## NbMoCN (R3m), at 10 GPa
PBEsol results
atomic volume: 10.3 Å³/atom

## MoPdNi2Ge2 (P4mm, tetragonal), -1.5% uniaxial strain parallel to [001]
SevenNet-l3i5 (machine-learned potential) results
atomic volume: 13.7 Å³/atom

## YB (P2_1/m, monoclinic)
PET-OMAD-S (machine-learned potential) results
atomic volume: 17.7 Å³/atom

## niobium tetrafluoride (I4/mmm, tetragonal)
vdW-DF-cx results
atomic volume: 13.5 Å³/atom

## SrCu3S3O (Pm, monoclinic)
PBEsol results
atomic volume: 18.9 Å³/atom

## TiWC2 (R3m, rhombohedral)
r2SCAN results
atomic volume: 10.3 Å³/atom

## Cs2KIrBr6 (Fm-3m)
r2SCAN results
atomic volume: 35.3 Å³/atom

## TiRu2Pt2Al3 (P4mm, tetragonal)
r2SCAN+SOC results
atomic volume: 14.1 Å³/atom

## ScPd2Cu (I4/mmm, tetragonal)
HISS+SOC results
atomic volume: 15.3 Å³/atom

## Cs2Ca2AsSb (P4mm, tetragonal)
PBEsol results
atomic volume: 38.8 Å³/atom

## Na2CdSiSeTe3 (Cm, monoclinic)
r2SCAN0+SOC results
atomic volume: 30.9 Å³/atom

## Zr6NiInGa (P-6, hexagonal)
PET-OMat-S (machine-learned potential) results
atomic volume: 20.8 Å³/atom